r2SCAN with HSE06 band edges gives a tin dopant on a bismuth site (SnBi) in Al₅Bi₃O₁₂ (Ia3̄d) a FWHM at 300 K of the luminescence from hole capture by a centre of charge -1 of 0.65 eV. r2SCAN+U predicts that GdEuNaH₆ (P3) has a ΘCW of -26 K.